Computed values

Calculations on Ru(CH2CHCH2)2(cod) adsorbed on Ru(0001) precovered with 10.1 H per nm² (1.59 nm² cell, cod: 1,5-cyclooctadiene) with rev-vdW-DF2 (remark: this method missed its lab check on clean surfaces; it may split as it lands; the search may have missed a lower arrangement of the layer) yield a ΔΔE_ads vs. clean surface (positive = weaker binding) of 0.21 eV.
Calculations on CH3O adsorbed on Mo(110) precovered with 1.1 PhMe per nm² (1.75 nm² cell) with r²SCAN+rVV10//rev-vdW-DF2 (remark: the same calculation in rev-vdW-DF2 missed its lab check on clean surfaces; the clean surface's cell may differ in width) yield a ΔΔE_ads vs. clean surface (positive = weaker binding) of 0.07 eV.
With r²SCAN+rVV10//rev-vdW-DF2, we obtain for O3 on Rh(211) with 1.7 hfac nm⁻² preadsorbed (1.78 nm² cell, hfac: hexafluoroacetylacetonate) (remark: the same calculation in rev-vdW-DF2 missed its lab check on clean surfaces; it may split as it lands; an adsorbed state may be short-lived; the layer has a lower arrangement that the search missed; the search may have missed a lower arrangement of the layer; the slab's lower magnetic state isn't used; the clean surface's cell may differ in width) a ΔΔE_ads vs. clean surface (positive = weaker binding) of 0.09 eV.